{"formula": "O2Ti", "sg": "Fd-3m", "case": "biaxial ε_∥ = +3%, (001) plane", "xc": "DFT-PBE", "lowest optical phonon at the zone centre (negative if imaginary) [cm⁻¹]": 63.22, "mean electronic relative permittivity": 3.253, "long-wavelength refractive index (mean over directions)": 1.804, "birefringence (extraordinary less ordinary index)": -0.075, "expt.": "unstrained O2Ti (phase not stated): refractive index = 2.7 (at 632 nm, 298 K), size of the birefringence = 0.287 (single crystal); unstrained O2Ti (rutile, P42/mnm): electronic permittivity = 7.37 (weighted mean over directions)"}
{"formula": "Cd5Te6Zn", "sg": "P31m", "case": "biaxial ε_∥ = -2%, (0001) plane", "xc": "PET-MAD-S 1.6 (machine-learned potential)", "volume [Å³ per atom]": 33.1}
{"formula": "Mo3W", "sg": "P2/m", "xc": "DFT-PBEsol", "remark": "without LO-TO splitting", "highest zone-center phonon [cm⁻¹]": 265}
{"formula": "TaW6", "sg": "C2/m", "xc": "CHGNet 0.3.0 (machine-learned potential)", "volume [Å³ per atom]": 16.4}
{"formula": "In5IrLa", "sg": "P4/mmm", "case": "biaxial ε_∥ = +0.8%, (001) plane", "xc": "DFT-PBEsol", "density of states within about 0.2 eV of the Fermi level [states/eV per atom]": 0.335, "energy relative to the unstrained cell [meV/atom]": 1.256, "mean in-plane stress, positive in tension [GPa]": 1.100}
{"formula": "CoPdSi2", "sg": "P2_1", "xc": "PET-OMat-S (machine-learned potential)", "volume [Å³ per atom]": 12.6}
{"formula": "Co2Fe3Ti", "sg": "Cmmm", "case": "biaxial ε_∥ = -1%, (010) plane", "xc": "DFT-PBE", "remark": "doubtful", "longest distance from Co to its first shell of neighbours [Å]": 2.921, "strain normal to the (010) plane [%]": 0.784}
{"formula": "Al3AsP2", "sg": "P3m1", "xc": "PET-OMat-S (machine-learned potential)", "bulk modulus [GPa]": 77}
{"formula": "NiPtW", "sg": "Imm2", "case": "under +3.6% shear between [001] and [100]", "xc": "DFT-PBE", "density of states within about 0.2 eV of the Fermi level [states/eV per atom]": 0.582, "mean Fermi velocity [10⁵ m/s]": 4.572}
{"formula": "AlGa7Sb8", "sg": "Pmm2", "xc": "DFT (LDA)", "remark": "doubtful: the gap is so narrow that the bands may be inverted", "electron effective mass [electron masses]": 0.02}
{"formula": "Fe4Ni3Pt", "sg": "C2/m", "case": "biaxial ε_∥ = +1.5%, (001) plane", "xc": "DFT-PBE", "volume [Å³ per atom]": 12.2}
{"formula": "Ge3Sn", "sg": "P6_3mc", "case": "biaxial ε_∥ = +1%, (0001) plane", "xc": "DFT-PBE", "volume [Å³ per atom]": 27.6}